Computed values

Task: estimate the DFT-r2SCAN result for Sn4Ni2La3 (C2/m).
Answer: La 5d electron count per atom (filled states) 2.1, occupied La 5d band center relative to the Fermi level -1.91 eV, La 4f electron count per atom (filled states) 0.2, occupied La 4f band center relative to the Fermi level -1.21 eV, Ni 3d electron count per atom (filled states) 8.9 and occupied Ni 3d band center relative to the Fermi level -1.43 eV

Q: What does DFT-r2SCAN give for TaCoGa (P-62m)?
A: The Ta 5d electron count per atom (filled states) is 4.1, the occupied Ta 5d band center relative to the Fermi level is -3.03 eV, the Co 3d electron count per atom (filled states) is 7.8, the occupied Co 3d band center relative to the Fermi level is -2.48 eV, the Ga 4s electron count per atom (filled states) is 1.1 and the occupied Ga 4s band center relative to the Fermi level is -7.85 eV.

Q: What does DFT-r2SCAN give for Co3V4Sc2C3 (C2/c)?
A: The C 2p electron count per atom (filled states) is 3.3 and the occupied C 2p band center relative to the Fermi level is -3.99 eV.

Task: estimate the DFT-r2SCAN result for CuAgY2O4 (P-6m2).
Answer: O 2p electron count per atom (filled states) 5.0 and centroid of the occupied O 2p PDOS (E_VBM = 0) -3.46 eV

Task: estimate the DFT-r2SCAN result for AlCuYb (P-62m).
Answer: Al 3p electron count per atom (filled states) 2.3 and occupied Al 3p band center relative to the Fermi level -2.60 eV

Q: What does DFT-r2SCAN give for Ba2Sr2Cu3CoO12 (Pm)?
A: The Ba 5p electron count per atom (filled states) is 5.9, the occupied Ba 5p band center relative to the Fermi level is -9.78 eV, the Cu 3d electron count per atom (filled states) is 9.0, the occupied Cu 3d band center relative to the Fermi level is -3.26 eV, the Co 3d electron count per atom (filled states) is 6.8 and the occupied Co 3d band center relative to the Fermi level is -4.50 eV.

Task: estimate the DFT-r2SCAN result for La3C3Cl2 (P2_1/c).
Answer: Cl 3p electron count per atom (filled states) 5.4 and occupied Cl 3p band center relative to the Fermi level -5.94 eV

Task: estimate the DFT-r2SCAN result for GaYSi (Imma).
Answer: Y 4d electron count per atom (filled states) 2.2, occupied Y 4d band center relative to the Fermi level -2.60 eV, Ga 4s electron count per atom (filled states) 0.9, occupied Ga 4s band center relative to the Fermi level -8.09 eV, Ga 4p electron count per atom (filled states) 2.4 and occupied Ga 4p band center relative to the Fermi level -3.64 eV